orthorhombic PdPtGe₂ in Pmn2₁, (100) surface, 3.7 Å thick film / r2SCAN / electronic density of states near the Fermi level (within about 0.4 eV): 0.356 states/eV per atom
monoclinic ZrHf₃N₄ in C2/m, (010) surface, 4.8 Å thick film / PBEsol / electronic density of states near the Fermi level (within about 0.2 eV): 0.627 states/eV per atom
CaCu5-type Ni₅Y / r2SCAN (remark: doubtful: it includes the strain energy of another functional's geometry) / formation enthalpy: -0.30 eV per atom; vs lab value: formation enthalpy -204 kJ/mol, or -0.353 eV/atom (298 K, aluminium solution calorimetry)
rocksalt PbSe, (110) surface, 11.0 Å thick film / HSE06 / theoretical band-gap energy: 0.54 eV; vs lab value: bulk PbSe (cubic, Fm-3m): band gap 0.27 eV (300 K)
monoclinic Al₆As₄PSb in Cm, Al-site Ge (site 5 of 6), site fraction 1/12 / r2SCAN+D3(BJ) (remark: doubtful: it includes the strain energy of another functional's geometry) / substitutional energy: 1.78 eV
orthorhombic Ag₂Mg in Cmcm, (001) surface, 4.8 Å thick film / EAM (force field) / surface energy per unit area: 0.72 J/m^2
orthorhombic NiRuGe₂ in Pmc2₁, (010) surface, 6.2 Å thick film / r2SCAN / work function φ: 4.22 eV
C15 Pt₂Sr, neutral Sr vacancy, 24-atom simulation cell, Pt-rich chemical potentials / PBE / defect formation energy: -0.64 eV